Computed values

According to HSE06+SOC, the interface of InxAl1−xN (x = 0.0625) with AlxGa1−xN (x = 0.25), (0001) orientation, at the in-plane lattice constant of GaN has an electron barrier from the first layer into the second of -0.711 eV, a calculated first layer's gap of 4.718 eV and a calculated second layer's gap of 3.683 eV. At the a dielectric-dependent hybrid+SOC level, the interface of BaxPb1−xTiO3 (x = 0.5) with Sr0.5Pb0.5Sn0.25Ti0.75O3, (001) orientation, at the in-plane lattice constant of Sr0.5Pb0.5Sn0.25Ti0.75O3 (remark: this method failed a lab check: barrier for electrons) shows an electron barrier from the first layer into the second of 0.138 eV. At the a dielectric-dependent hybrid+SOC level, AgSbO3/LaAl0.75Sc0.25O3 on LaAl0.75Sc0.25O3(001) (remark: this method failed a lab check: barrier for electrons) shows an electron barrier from the first layer into the second of 4.130 eV. At the HSE06+SOC level, the interface of MgS1−xSex (x = 0.0625) with ZnSe1−xTex (x = 0.1875), (001) orientation, at the in-plane lattice constant of ZnSe shows an electron barrier from the first layer into the second of -0.453 eV, a hole barrier from the first layer into the second of -1.889 eV, a calculated first layer's gap of 4.347 eV and a calculated second layer's gap of 2.005 eV.